Calculated properties

Task: estimate the one-shot HSE06 on r2SCAN+rVV10 orbitals and geometries result for a freestanding (111)-oriented ZrO2 thin film 2 cation layers thick, cut from the ferroelectric orthorhombic Pca2_1 phase (bulk polarization along c, pristine surfaces) (remark: not checked against measurements; the k-mesh can miss a band edge).
Answer: electron affinity E_vac − EC (bulk EC, surface with positive bound polarization charge) 2.22 eV and electron affinity E_vac − EC (bulk EC, surface with negative bound polarization charge) 2.58 eV

Task: estimate the r2SCAN+rVV10 result for a free-standing (110) film of 8 cation layers cut from polar orthorhombic (Pca21) HfO2 (polar axis c, with 1 H2O taken up on each face per 36 Å² cell) (remark: not checked against measurements; sensitive to the arrangement of H; the k-mesh can miss a band edge).
Answer: electron affinity from the bulk CBM, averaged over both surfaces 1.50 eV

Q: What does HSE06 on r2SCAN+rVV10 geometries give for a freestanding (001)-oriented Hf0.5Zr0.5O2 thin film 4 cation layers thick, cut from the ferroelectric orthorhombic Pca2_1 phase (polarization along c, alternating Hf and Zr planes, 1×2 supercell, 1 O²⁻ moved from the negative to the positive surface per 53 Å² cell) (remark: not checked against measurements; it may have no barrier to the lower form; only metastable; the k-mesh can miss a band edge)?
A: The electron affinity E_vac − EC (bulk EC, surface with positive bound polarization charge) is 3.52 eV and the electron affinity E_vac − EC (bulk EC, surface with negative bound polarization charge) is 2.69 eV.